VAl5 (space group P6322, hexagonal)
functional: DFT-PBEsol
transverse sound velocity v_t of the polycrystalline aggregate: 4.500 km s⁻¹
Debye temperature (elastic): 602.0 K

Ni4PdAg3 (space group Fmmm, orthorhombic)
functional: EAM (force field)
transverse sound velocity v_t of the polycrystalline aggregate: 1.950 km s⁻¹
Debye temperature (elastic): 270.5 K

Ba3NiRu2Ir3As6 (space group F222)
functional: PET-OMat-S (machine-learned potential)
transverse sound velocity v_t of the polycrystalline aggregate: 2.054 km s⁻¹
Debye temperature (elastic): 244.6 K

SrCa2In2As4 (space group C2/m, monoclinic)
functional: PET-OMat-S (machine-learned potential)
transverse sound velocity v_t of the polycrystalline aggregate: 2.194 km s⁻¹
Debye temperature (elastic): 233.8 K

Hg4Sn2SiGeAs8 (space group Amm2, orthorhombic)
functional: PET-MAD-S 1.6 (machine-learned potential)
transverse sound velocity v_t of the polycrystalline aggregate: 1.928 km s⁻¹
Debye temperature (elastic): 215.2 K

Co2Pt2Ni4Si3Ge (space group I4mm)
functional: PET-OMat-S (machine-learned potential)
transverse sound velocity v_t of the polycrystalline aggregate: 2.491 km s⁻¹
Debye temperature (elastic): 360.4 K

TiCo5Al4 (space group P4/mmm, tetragonal)
functional: DFT-PBEsol
transverse sound velocity v_t of the polycrystalline aggregate: 3.855 km s⁻¹
Debye temperature (elastic): 566.0 K

PdNi4Cu4 (space group I4/mmm, tetragonal)
functional: DFT-PBEsol
transverse sound velocity v_t of the polycrystalline aggregate: 2.747 km s⁻¹
Debye temperature (elastic): 409.1 K

Zr4Ag4Si5Ge3 (space group I-42m)
functional: PET-OMAD-S (machine-learned potential)
transverse sound velocity v_t of the polycrystalline aggregate: 3.103 km s⁻¹
Debye temperature (elastic): 400.1 K

TaNb2Si5Ge (space group P1, triclinic)
functional: DFT-r2SCAN
transverse sound velocity v_t of the polycrystalline aggregate: 4.500 km s⁻¹
Debye temperature (elastic): 601.7 K

Ba4IrRh3Sb4F4 (space group I-42m, tetragonal)
functional: PET-MAD-S 1.6 (machine-learned potential)
transverse sound velocity v_t of the polycrystalline aggregate: 1.678 km s⁻¹
Debye temperature (elastic): 197.5 K

ZrNbFe2P2 (space group Pmn21, orthorhombic)
functional: DFT-r2SCAN
transverse sound velocity v_t of the polycrystalline aggregate: 4.312 km s⁻¹
Debye temperature (elastic): 603.6 K

Pt2AuCu3Pd2 (space group Fmmm, orthorhombic)
functional: PET-OMAD-S (machine-learned potential)
transverse sound velocity v_t of the polycrystalline aggregate: 1.910 km s⁻¹
Debye temperature (elastic): 266.8 K

Ir4AgRh2 (space group Amm2)
functional: PET-OMat-S (machine-learned potential)
transverse sound velocity v_t of the polycrystalline aggregate: 2.634 km s⁻¹
Debye temperature (elastic): 356.2 K

Fe3RhCo2 (space group P4/mmm, tetragonal)
functional: DFT-PBEsol
transverse sound velocity v_t of the polycrystalline aggregate: 3.116 km s⁻¹
Debye temperature (elastic): 458.2 K

CaPdPtAu4 (space group I-4m2)
functional: MACE-MPA-0 (machine-learned potential)
transverse sound velocity v_t of the polycrystalline aggregate: 1.415 km s⁻¹
Debye temperature (elastic): 177.8 K

Mg2BeHg9S6Te6 (space group Cm)
functional: PET-OMat-S (machine-learned potential)
transverse sound velocity v_t of the polycrystalline aggregate: 1.470 km s⁻¹
Debye temperature (elastic): 158.2 K

ZnBi2F8 (space group C2/m, monoclinic)
functional: DFT-PBEsol
transverse sound velocity v_t of the polycrystalline aggregate: 1.963 km s⁻¹
Debye temperature (elastic): 269.6 K

Sc2SbAsO8 (space group P-1)
functional: SevenNet-l3i5 (machine-learned potential)
transverse sound velocity v_t of the polycrystalline aggregate: 4.400 km s⁻¹
Debye temperature (elastic): 645.2 K

Sc2Zr2Fe2SiGe3 (space group Cm, monoclinic)
functional: MACE-MPA-0 (machine-learned potential)
transverse sound velocity v_t of the polycrystalline aggregate: 3.286 km s⁻¹
Debye temperature (elastic): 424.9 K

W4Co8Ni3Pt (space group I4/mmm, tetragonal)
functional: MACE-MPA-0 (machine-learned potential)
transverse sound velocity v_t of the polycrystalline aggregate: 3.193 km s⁻¹
Debye temperature (elastic): 461.8 K

GaAl3P2As2 (space group Amm2, orthorhombic)
functional: DFT-PBEsol
transverse sound velocity v_t of the polycrystalline aggregate: 3.538 km s⁻¹
Debye temperature (elastic): 421.0 K

BaAgCuS2 (space group Cmme)
functional: DFT-PBEsol
transverse sound velocity v_t of the polycrystalline aggregate: 1.863 km s⁻¹
Debye temperature (elastic): 226.4 K

ordered Pt5In0.5Ga2.5 (space group P2/m, monoclinic)
functional: PET-OMat-S (machine-learned potential)
transverse sound velocity v_t of the polycrystalline aggregate: 1.761 km s⁻¹
Debye temperature (elastic): 235.8 K